Relaxed structures from a DFT study of interstitial C at the Lomer edge dislocation in C (Fd-3m)

They can include metastable forms and reference structures, such as a clean host or a free molecule. Learned potentials proposed many of the starting structures, and made any amorphous part.

The defect in the dipole's cell (C561, charge +1, net moment 1 μB), relaxed in r2SCAN:
561
Lattice="12.608 -12.6352 -1.2587 12.6073 12.6352 1.2585 0 0 10.0687" pbc="T T T"
C 12.611 -11.273 -0.001
C 13.984 -10.378 -0.001
C 11.471 -10.338 -0.001
C 12.908 -7.666 -0.001
C 15.448 -7.682 -0.001
C 7.974 -7.574 0
C 10.433 -7.637 0
C 11.684 -6.761 0
C 14.19 -6.767 -0.001
C 16.757 -6.773 -0.001
C 6.723 -6.738 0
C 9.221 -6.745 0
C 5.483 -4.232 0
C 7.962 -4.233 0
C 10.394 -4.134 0
C 12.859 -4.07 0
C 15.407 -4.026 -0.001
C 18.024 -3.957 -0.005
C 20.665 -3.979 0.003
C 6.722 -3.434 0
C 4.313 -3.304 0
C 9.131 -3.306 0
C 11.55 -3.19 0
C 14.053 -3.144 0
C 16.641 -3.077 -0.002
C 22.033 -3.095 0.002
C 19.349 -2.995 0
C 5.922 -0.848 0
C 7.519 -0.848 0
C 0.989 -0.472 0
C 3.499 -0.544 0
C 9.94 -0.544 0
C 12.446 -0.467 0.001
C 14.972 -0.411 0.003
C 23.672 -0.426 0.001
C 17.575 -0.296 0.003
C 21.063 -0.318 0
C 12.473 -12.16 1.257
C 14.067 -9.483 1.258
C 11.559 -9.446 1.258
C 12.867 -8.563 1.258
C 15.415 -8.596 1.258
C 10.397 -8.508 1.259
C 6.723 -5.903 1.258
C 9.221 -5.898 1.258
C 11.683 -5.878 1.258
C 14.188 -5.859 1.258
C 16.755 -5.843 1.258
C 19.336 -5.843 1.258
C 5.471 -5.068 1.258
C 7.974 -5.069 1.258
C 10.432 -5.005 1.258
C 12.903 -4.967 1.258
C 15.444 -4.939 1.258
C 18.04 -4.893 1.258
C 6.721 -2.625 1.258
C 4.379 -2.438 1.258
C 9.064 -2.439 1.258
C 11.458 -2.297 1.258
C 13.965 -2.249 1.258
C 16.571 -2.176 1.258
C 22.094 -2.188 1.258
C 19.352 -2.069 1.258
C 5.637 -1.675 1.258
C 7.806 -1.675 1.258
C 3.319 -1.432 1.258
C 10.122 -1.433 1.258
C 12.591 -1.356 1.258
C 15.12 -1.299 1.258
C 23.532 -1.311 1.258
C 17.751 -1.178 1.258
C 20.897 -1.195 1.258
C 5.17 1.191 1.258
C 8.271 1.19 1.258
C 2.537 1.313 1.258
C 10.9 1.314 1.258
C 13.429 1.371 1.258
C 22.74 1.43 1.258
C 15.899 1.45 1.258
C 18.234 1.676 1.258
C 20.41 1.665 1.258
C 6.721 2.076 1.258
C 3.978 2.188 1.258
C 9.464 2.186 1.258
C 12.062 2.259 1.258
C 14.566 2.312 1.258
C 16.973 2.444 1.258
C 21.673 2.429 1.258
C 19.326 2.619 1.258
C 5.429 4.911 1.258
C 8.02 4.905 1.259
C 10.609 4.945 1.26
C 13.141 4.973 1.259
C 15.614 5.008 1.258
C 18.077 5.066 1.258
C 9.309 5.847 1.261
C 6.726 5.85 1.259
C 11.867 5.864 1.259
C 14.366 5.88 1.258
C 16.83 5.895 1.258
C 15.658 8.503 1.258
C 10.657 8.597 1.26
C 13.196 8.564 1.259
C 14.501 9.445 1.258
C 12.002 9.485 1.259
C 12.612 -11.273 2.516
C 13.984 -10.378 2.516
C 11.472 -10.338 2.516
C 12.908 -7.666 2.517
C 15.448 -7.682 2.517
C 7.974 -7.574 2.517
C 10.433 -7.637 2.517
C 11.684 -6.761 2.517
C 14.19 -6.768 2.517
C 16.757 -6.773 2.517
C 6.722 -6.738 2.516
C 9.221 -6.745 2.517
C 5.483 -4.232 2.517
C 7.962 -4.233 2.517
C 10.394 -4.134 2.516
C 12.859 -4.07 2.516
C 15.407 -4.026 2.517
C 18.024 -3.957 2.521
C 20.665 -3.979 2.513
C 6.722 -3.434 2.517
C 4.313 -3.304 2.516
C 9.131 -3.306 2.516
C 11.55 -3.19 2.516
C 14.053 -3.144 2.516
C 16.641 -3.077 2.517
C 22.033 -3.095 2.514
C 19.349 -2.995 2.516
C 5.922 -0.848 2.517
C 7.519 -0.848 2.517
C 0.989 -0.472 2.516
C 3.499 -0.544 2.516
C 9.94 -0.544 2.516
C 12.446 -0.467 2.515
C 14.972 -0.411 2.513
C 23.672 -0.426 2.515
C 17.575 -0.296 2.512
C 21.063 -0.318 2.516
C 5.001 0.313 2.517
C 8.439 0.312 2.516
C 2.397 0.428 2.516
C 11.04 0.429 2.516
C 13.566 0.484 2.515
C 22.564 0.543 2.516
C 16.068 0.568 2.511
C 18.514 0.849 2.517
C 20.123 0.835 2.518
C 6.722 3.001 2.517
C 4.044 3.094 2.517
C 9.399 3.09 2.517
C 11.98 3.154 2.516
C 14.479 3.205 2.513
C 16.909 3.312 2.514
C 21.738 3.296 2.517
C 19.328 3.429 2.517
C 5.411 3.976 2.517
C 8.034 3.972 2.517
C 10.639 4.033 2.516
C 13.179 4.078 2.515
C 15.646 4.14 2.515
C 18.087 4.231 2.516
C 20.569 4.226 2.517
C 16.831 6.741 2.516
C 9.311 6.777 2.517
C 11.87 6.771 2.517
C 14.369 6.761 2.516
C 15.62 7.633 2.516
C 8.032 7.726 2.517
C 10.619 7.685 2.517
C 13.151 7.668 2.517
C 14.591 10.338 2.517
C 12.085 10.381 2.517
C 13.455 11.276 2.517
C 12.476 -12.161 3.774
C 14.067 -9.483 3.775
C 11.559 -9.446 3.775
C 12.867 -8.563 3.775
C 15.415 -8.596 3.775
C 10.396 -8.509 3.776
C 6.722 -5.903 3.775
C 9.221 -5.898 3.775
C 11.682 -5.878 3.775
C 14.188 -5.859 3.775
C 16.756 -5.843 3.778
C 19.341 -5.847 3.775
C 5.471 -5.068 3.775
C 7.974 -5.069 3.775
C 10.431 -5.005 3.775
C 12.902 -4.967 3.775
C 15.443 -4.938 3.775
C 18.045 -4.892 3.777
C 6.721 -2.626 3.775
C 4.379 -2.438 3.775
C 9.062 -2.439 3.775
C 11.455 -2.296 3.774
C 13.955 -2.247 3.773
C 16.549 -2.167 3.773
C 22.114 -2.193 3.771
C 19.412 -2.091 3.782
C 5.637 -1.675 3.775
C 7.805 -1.675 3.775
C 3.32 -1.433 3.775
C 10.12 -1.433 3.775
C 12.585 -1.354 3.774
C 15.101 -1.293 3.772
C 23.541 -1.312 3.772
C 20.918 -1.203 3.773
C 17.677 -1.139 3.78
C 5.17 1.191 3.775
C 8.27 1.19 3.775
C 2.538 1.313 3.775
C 10.898 1.314 3.774
C 13.424 1.374 3.772
C 22.743 1.43 3.774
C 15.881 1.468 3.762
C 18.227 1.687 3.77
C 20.406 1.657 3.778
C 6.721 2.076 3.775
C 3.978 2.188 3.775
C 9.463 2.186 3.775
C 12.06 2.26 3.774
C 14.56 2.318 3.768
C 21.671 2.426 3.778
C 16.966 2.452 3.771
C 19.325 2.619 3.777
C 5.429 4.91 3.775
C 8.02 4.905 3.775
C 10.609 4.945 3.774
C 13.142 4.972 3.774
C 15.614 5.008 3.774
C 18.076 5.066 3.775
C 9.309 5.847 3.773
C 6.726 5.85 3.774
C 11.867 5.863 3.774
C 14.366 5.879 3.774
C 16.829 5.895 3.775
C 15.658 8.503 3.775
C 10.657 8.597 3.773
C 13.196 8.564 3.774
C 14.501 9.445 3.775
C 12.002 9.485 3.774
C 12.611 -11.274 5.034
C 13.984 -10.378 5.034
C 11.471 -10.339 5.034
C 12.908 -7.666 5.034
C 15.448 -7.683 5.034
C 7.974 -7.573 5.034
C 10.433 -7.637 5.034
C 11.684 -6.761 5.034
C 14.19 -6.767 5.034
C 16.757 -6.774 5.034
C 6.722 -6.738 5.034
C 9.221 -6.745 5.034
C 5.484 -4.232 5.034
C 7.961 -4.233 5.034
C 10.392 -4.135 5.033
C 12.855 -4.07 5.033
C 15.404 -4.026 5.033
C 18.042 -3.958 5.047
C 20.703 -4.012 5.019
C 6.722 -3.434 5.034
C 4.314 -3.305 5.034
C 9.13 -3.306 5.034
C 11.546 -3.189 5.033
C 14.043 -3.14 5.033
C 16.624 -3.06 5.036
C 19.438 -3.063 4.998
C 22.071 -3.103 5.027
C 5.922 -0.848 5.034
C 7.518 -0.849 5.034
C 0.993 -0.472 5.033
C 3.501 -0.544 5.034
C 9.936 -0.544 5.033
C 12.436 -0.465 5.032
C 14.941 -0.4 5.027
C 23.684 -0.427 5.032
C 21.097 -0.327 5.031
C 17.43 -0.193 4.985
C 5.001 0.313 5.034
C 8.438 0.312 5.034
C 2.398 0.428 5.034
C 11.037 0.429 5.033
C 13.556 0.486 5.031
C 22.573 0.541 5.032
C 16.028 0.598 5.013
C 20.122 0.818 5.04
C 18.476 0.867 5.032
C 6.722 3.001 5.034
C 4.044 3.093 5.034
C 9.399 3.09 5.033
C 11.979 3.154 5.033
C 14.478 3.206 5.032
C 16.906 3.315 5.032
C 21.737 3.295 5.035
C 19.326 3.429 5.034
C 5.411 3.975 5.034
C 8.035 3.971 5.033
C 10.639 4.034 5.033
C 13.178 4.078 5.033
C 15.644 4.141 5.032
C 18.086 4.231 5.033
C 20.568 4.225 5.034
C 16.831 6.741 5.033
C 9.317 6.77 5.028
C 11.873 6.769 5.031
C 14.371 6.76 5.033
C 15.621 7.633 5.033
C 8.047 7.71 5.024
C 10.626 7.681 5.03
C 13.154 7.667 5.032
C 14.593 10.338 5.033
C 12.092 10.38 5.032
C 13.459 11.276 5.033
C 12.476 -12.161 6.293
C 14.067 -9.483 6.292
C 11.559 -9.446 6.292
C 12.867 -8.563 6.292
C 15.415 -8.596 6.292
C 10.396 -8.509 6.292
C 6.723 -5.903 6.292
C 9.221 -5.898 6.292
C 11.682 -5.877 6.292
C 14.188 -5.859 6.292
C 19.345 -5.85 6.292
C 16.757 -5.844 6.292
C 5.471 -5.068 6.292
C 7.974 -5.069 6.292
C 10.431 -5.005 6.292
C 12.902 -4.966 6.292
C 15.444 -4.937 6.292
C 18.049 -4.896 6.292
C 6.721 -2.626 6.292
C 4.381 -2.439 6.292
C 9.06 -2.44 6.292
C 11.447 -2.296 6.292
C 13.926 -2.243 6.292
C 16.443 -2.155 6.292
C 19.725 -2.187 6.293
C 22.203 -2.196 6.292
C 5.637 -1.675 6.292
C 7.804 -1.676 6.292
C 3.322 -1.433 6.292
C 10.116 -1.432 6.292
C 12.573 -1.354 6.292
C 15.059 -1.293 6.292
C 18.752 -1.277 6.291
C 23.573 -1.319 6.292
C 21.059 -1.236 6.292
C 17.431 -1.031 6.291
C 5.17 1.191 6.292
C 8.27 1.19 6.292
C 2.538 1.312 6.292
C 10.897 1.315 6.292
C 13.421 1.375 6.292
C 22.741 1.428 6.292
C 15.876 1.472 6.292
C 18.22 1.69 6.292
C 20.4 1.654 6.292
C 6.721 2.075 6.292
C 3.978 2.188 6.292
C 9.463 2.186 6.292
C 12.059 2.26 6.292
C 14.557 2.318 6.292
C 21.669 2.424 6.292
C 16.961 2.455 6.292
C 19.322 2.619 6.292
C 5.43 4.91 6.293
C 8.022 4.904 6.292
C 10.61 4.944 6.292
C 13.142 4.972 6.292
C 15.613 5.009 6.292
C 18.075 5.066 6.292
C 6.729 5.848 6.292
C 9.311 5.846 6.291
C 11.867 5.863 6.292
C 14.366 5.88 6.292
C 16.829 5.895 6.292
C 15.66 8.502 6.292
C 10.674 8.59 6.287
C 13.203 8.563 6.291
C 14.506 9.445 6.292
C 12.015 9.484 6.29
C 18.042 -3.958 7.538
C 16.624 -3.059 7.549
C 20.122 0.818 7.544
C 21.737 3.295 7.55
C 12.612 -11.273 7.551
C 13.984 -10.378 7.551
C 11.472 -10.338 7.551
C 12.908 -7.666 7.551
C 15.448 -7.683 7.551
C 7.974 -7.574 7.551
C 10.433 -7.637 7.55
C 11.684 -6.761 7.551
C 14.19 -6.767 7.551
C 16.757 -6.774 7.55
C 6.722 -6.738 7.551
C 9.221 -6.745 7.551
C 5.484 -4.232 7.551
C 7.961 -4.233 7.551
C 10.392 -4.135 7.551
C 12.855 -4.07 7.552
C 15.404 -4.026 7.551
C 20.703 -4.012 7.566
C 6.722 -3.434 7.551
C 4.314 -3.305 7.551
C 9.13 -3.306 7.551
C 11.546 -3.19 7.551
C 14.043 -3.14 7.552
C 19.438 -3.064 7.587
C 22.071 -3.103 7.558
C 5.922 -0.848 7.551
C 7.518 -0.849 7.551
C 0.993 -0.472 7.552
C 3.501 -0.544 7.551
C 9.936 -0.544 7.551
C 12.436 -0.465 7.552
C 14.941 -0.4 7.558
C 23.684 -0.427 7.553
C 21.097 -0.327 7.553
C 17.431 -0.194 7.599
C 5.001 0.313 7.551
C 8.438 0.312 7.551
C 2.398 0.427 7.551
C 11.037 0.429 7.552
C 13.556 0.486 7.553
C 22.573 0.541 7.553
C 16.028 0.598 7.571
C 18.476 0.867 7.553
C 6.722 3 7.551
C 4.044 3.093 7.551
C 9.399 3.09 7.551
C 11.979 3.154 7.552
C 14.477 3.206 7.553
C 16.906 3.315 7.553
C 19.326 3.429 7.551
C 5.412 3.975 7.551
C 8.036 3.971 7.551
C 10.639 4.034 7.551
C 13.178 4.079 7.552
C 15.644 4.142 7.552
C 18.086 4.232 7.551
C 20.568 4.226 7.55
C 16.831 6.741 7.551
C 9.32 6.769 7.551
C 11.874 6.769 7.551
C 14.371 6.76 7.551
C 15.622 7.633 7.551
C 8.051 7.706 7.551
C 10.628 7.682 7.551
C 13.155 7.667 7.551
C 14.6 10.338 7.551
C 12.115 10.38 7.551
C 13.467 11.274 7.551
C 12.473 -12.16 8.81
C 14.067 -9.483 8.809
C 11.559 -9.446 8.809
C 12.867 -8.563 8.809
C 15.415 -8.596 8.809
C 10.397 -8.508 8.809
C 6.723 -5.903 8.81
C 9.221 -5.898 8.81
C 11.682 -5.878 8.81
C 14.188 -5.859 8.809
C 16.756 -5.843 8.807
C 19.341 -5.847 8.81
C 5.471 -5.068 8.81
C 7.974 -5.069 8.81
C 10.431 -5.005 8.81
C 12.902 -4.967 8.81
C 15.443 -4.938 8.809
C 18.045 -4.892 8.807
C 6.721 -2.626 8.81
C 4.379 -2.438 8.81
C 9.062 -2.439 8.81
C 11.455 -2.296 8.81
C 13.955 -2.247 8.811
C 16.549 -2.167 8.811
C 22.114 -2.193 8.814
C 19.412 -2.092 8.803
C 5.637 -1.675 8.81
C 7.805 -1.675 8.81
C 3.32 -1.433 8.81
C 10.12 -1.433 8.81
C 12.585 -1.354 8.811
C 15.101 -1.293 8.813
C 23.541 -1.311 8.812
C 20.918 -1.203 8.811
C 17.678 -1.14 8.804
C 5.17 1.191 8.81
C 8.27 1.19 8.81
C 2.538 1.313 8.81
C 10.898 1.314 8.81
C 13.424 1.374 8.813
C 22.743 1.43 8.81
C 15.881 1.468 8.823
C 18.227 1.687 8.814
C 20.406 1.657 8.807
C 6.721 2.075 8.81
C 3.978 2.188 8.81
C 9.463 2.186 8.81
C 12.06 2.26 8.811
C 14.56 2.318 8.816
C 21.671 2.426 8.807
C 16.966 2.452 8.814
C 19.326 2.619 8.808
C 5.43 4.91 8.809
C 8.022 4.904 8.81
C 10.61 4.944 8.811
C 13.142 4.972 8.811
C 15.614 5.008 8.811
C 18.076 5.066 8.81
C 6.729 5.848 8.81
C 9.311 5.846 8.811
C 11.867 5.863 8.811
C 14.367 5.88 8.81
C 16.829 5.895 8.81
C 15.66 8.502 8.81
C 10.674 8.59 8.815
C 13.203 8.563 8.811
C 14.506 9.445 8.81
C 12.015 9.484 8.812
C 5.001 0.313 10.068
C 8.439 0.312 10.068
C 2.397 0.428 10.068
C 11.04 0.429 10.069
C 13.566 0.484 10.07
C 22.564 0.543 10.069
C 16.068 0.568 10.074
C 18.514 0.849 10.067
C 20.123 0.835 10.066
C 6.722 3.001 10.068
C 4.044 3.093 10.068
C 9.399 3.09 10.069
C 11.98 3.154 10.069
C 14.479 3.205 10.071
C 16.909 3.313 10.071
C 21.738 3.296 10.067
C 19.328 3.429 10.068
C 5.411 3.976 10.068
C 8.035 3.972 10.069
C 10.639 4.034 10.069
C 13.179 4.078 10.07
C 15.646 4.14 10.07
C 18.087 4.231 10.068
C 20.569 4.226 10.068
C 16.831 6.741 10.069
C 9.317 6.77 10.074
C 11.873 6.769 10.071
C 14.371 6.761 10.069
C 15.621 7.633 10.069
C 8.047 7.71 10.079
C 10.626 7.682 10.072
C 13.154 7.667 10.07
C 14.593 10.338 10.069
C 12.092 10.38 10.07
C 13.459 11.276 10.069
